Calculations on the reaction AlCl3* → AlCl2* + Cl* on Al-terminated θ-CuAl2(001) precovered with 1.1 iPr-amd per nm² (1.83 nm² cell, iPr-amd: N,N'-diisopropylacetamidinate) with rev-vdW-DF2 yield a length of the breaking Al-Cl bond in the transition state of 2.80 Å, a rigid-slab imaginary frequency at the first-order saddle point, given as a positive number of 106 cm⁻¹, a q_ads(TS), net Bader charge of -1.36 e and a ZPE correction to the forward barrier of -0.02 eV.